Calculated properties

Task: estimate the r2SCAN meta-GGA result for an osmium substitutional on indium (Os_In) in bixbyite In2O3 (Ia-3, no. 206) (6-fold O-coordinated In site, mean distance 2.18 Å, total magnetic moment 2 μB for q = +3 and 3 μB for q = +2, metastable configuration for q = +3) (remark: one charge would lose its carrier to a band; the host also self-traps holes; such barriers missed their lab check, and real ones can be far lower).
Answer: classical hole capture barrier at charge +2 from the configuration coordinate diagram 0.22 eV

Q: What does DD-r2SCAN give for In on Ga's site next to Zn on Ga's site in wurtzite GaN (P63mc) (net spin 1 μB at charge 0 and 0 μB at charge -1) (remark: from an extrapolated curve; such barriers missed their lab check, and real ones can be far lower)?
A: The classical hole capture barrier at charge -1 from the configuration coordinate diagram is 0.08 eV and the Marcus barrier height for hole trapping at the defect with charge -1 is 0.01 eV.

Q: What does HSE06 hybrid DFT give for a tungsten substitutional on hafnium adjacent to the hafnium vacancy (W_Hf–V_Hf) in monoclinic HfO2 (P21/c, no. 14) (total magnetic moment 1 μB for q = +1 and 0 μB for q = 0, metastable configuration at q = 0) (remark: one charge is never the lowest (negative U); from an extrapolated curve; such barriers missed their lab check, and real ones can be far lower)?
A: The classical barrier to electron trapping by the defect in charge state +1, from configuration-coordinate curves is 0.95 eV.

Q: What does HISS give for Be on Si's site in 3C-SiC (F-43m) (net spin 2 μB at charge 0 and 1 μB at charge -1) (remark: the spin is unsure; the carrier changes its orbital on the way; from an extrapolated curve; such barriers missed their lab check, and real ones can be far lower)?
A: The classical barrier to electron trapping by the defect in charge state 0, from configuration-coordinate curves is 0.44 eV and the classical hole capture barrier at charge -1 from the configuration coordinate diagram is 0.02 eV.

Task: estimate the DD-r2SCAN result for C on O's site in monoclinic ZrO2 (P21/c) (on the O site with 3 Zr neighbours at a mean 2.09 Å, net spin 0 μB at charge +4 and 1 μB at charge +3) (remark: it has rearranged away from the named sites; the host also self-traps holes; such barriers missed their lab check, and real ones can be far lower).
Answer: classical hole capture barrier at charge +3 from the configuration coordinate diagram 0.50 eV and Marcus barrier height for hole trapping at the defect with charge +3 0.48 eV

Q: What does r2SCAN meta-GGA give for Al on Si's site next to interstitial H in β-Si3N4 (P63/m) (net spin 0 μB at charge 0 and 1 μB at charge -1, in a metastable form at charge 0) (remark: a lower electronic state was found; one charge is never the lowest (negative U); one vibration describes it poorly; from an extrapolated curve; such barriers missed their lab check, and real ones can be far lower)?
A: The classical barrier to electron trapping by the defect in charge state 0, from configuration-coordinate curves is 0.36 eV, the Marcus barrier for electron capture in charge state 0 is 0.32 eV and the Marcus barrier height for hole trapping at the defect with charge -1 is 0.02 eV.

Q: What does DD-r2SCAN give for O on N's site next to interstitial H in wurtzite AlN (P63mc) (net spin 0 μB at charge +2 and 1 μB at charge +1, in a metastable form at charge +2) (remark: one charge is never the lowest (negative U); the pair isn't bound at some charges; the carrier changes its orbital on the way; one vibration describes it poorly; such barriers missed their lab check, and real ones can be far lower)?
A: The classical hole capture barrier at charge +1 from the configuration coordinate diagram is 0.00 eV.

Q: What does HSE06 hybrid DFT give for a scandium substitutional on hafnium adjacent to an interstitial hydrogen atom (Sc_Hf–H_i) in ZrHfO4 (Pc, no. 7) (total magnetic moment 1 μB for q = +1 and 0 μB for q = 0, metastable configuration at q = +1) (remark: the host also self-traps holes; such barriers missed their lab check, and real ones can be far lower)?
A: The classical hole capture barrier at charge 0 from the configuration coordinate diagram is 0.09 eV.